{"compound": "CaPdTl2", "space_group": "Cmcm", "method": "r2SCAN", "bulk modulus [GPa]": 58}
{"compound": "Lu3BiS6", "space_group": "Ia-3, No. 206", "method": "r2SCAN", "shear modulus [GPa]": 28, "Young's modulus [GPa]": 75}
{"compound": "Ni2Ge2P", "space_group": "P21/m", "method": "r2SCAN", "bulk modulus [GPa]": 129}
{"compound": "Ag8NbP7N16(112) surface", "space_group": "C2, No. 5", "method": "r2SCAN", "remark": "may be polar", "surface energy [J/m2]": 1.47}
{"compound": "Fe8Al2Si", "space_group": "C2/m", "method": "r2SCAN", "largest atomic moment [μB]": 2.68, "magnetisation [T]": 1.74, "size of the spin polarisation at Fermi level [%]": 37, "lead of parallel spins over the best other order [meV per magnetic atom]": 43}
{"compound": "Ca2Zr4Ru3O2", "space_group": "I4/mmm, No. 139", "method": "r2SCAN", "largest atomic moment [μB]": 0.28, "magnetisation [T]": 0.00, "size of the spin polarisation at Fermi level [%]": 0.00, "lead of parallel spins over the best other order [meV per magnetic atom]": -4}
{"compound": "SrCu2O2", "space_group": "I41/amd, No. 141", "method": "r2SCAN", "density [g/cm³]": 5.61, "energy above competing phases [meV/atom]": 29, "cohesive energy [eV/atom]": 4.58, "experiment": "density = 5.54 g/cm³ (single crystal, X-ray density, X-ray diffraction)"}
{"compound": "La17GdO24ICl5", "space_group": "P1, No. 1", "method": "r2SCAN", "energy of formation [eV/atom]": -3.54}
{"compound": "KSc3Zr2Os2Ir2Au2", "space_group": "P4/mmm, No. 123", "method": "PBEsol", "shear modulus [GPa]": 44, "Young's modulus [GPa]": 115}
{"compound": "MnIr2", "space_group": "Cm, No. 8", "method": "r2SCAN", "density [g/cm³]": 17.36, "energy above competing phases [meV/atom]": 46, "cohesive energy [eV/atom]": 6.09, "states at Fermi level [per eV per atom]": 0.64}
{"compound": "Hf3SiO8", "space_group": "C2, No. 5", "method": "r2SCAN", "volume [Å³/atom]": 10.6}
{"compound": "BaHgCd2GeS6(20-1) surface", "space_group": "Cc, No. 9", "method": "r2SCAN", "surface energy [J/m2]": 0.34}
{"compound": "CuSbSe", "space_group": "Pmn21, No. 31", "method": "r2SCAN", "volume [Å³/atom]": 21.4}
{"compound": "Cr3TiS6", "space_group": "P-31c, No. 163", "method": "HSE06", "theoretical least direct gap [eV]": 1.68}
{"compound": "MoZnGa2Al12Sb16", "space_group": "I-42m, No. 121", "method": "r²SCAN+rVV10", "energy of formation [eV/atom]": -0.13}
{"compound": "ZnSiN2(110) surface", "space_group": "Pca21, No. 29", "method": "r2SCAN", "surface energy [J/m2]": 2.13}